Simulation summary

The band of the O-H stretch of OH bonded to two Al (one mode per cell) at the reacting site before the step O-SiMe3* + TiCl4 → O-TiCl3* + SiMe3Cl (earlier: SiMe3(NMe2) binds at O-H and loses NMe2 as HNMe2) on hydroxylated α-Al2O3(0001) surface with 15.3 bridging OH groups per nm² (cell covering 1.4 square nanometres) was studied in rev-vdW-DF2 (remark: such values missed their lab check in r2SCAN+rVV10), where its harmonic vibrational frequency equals 3666 cm-1.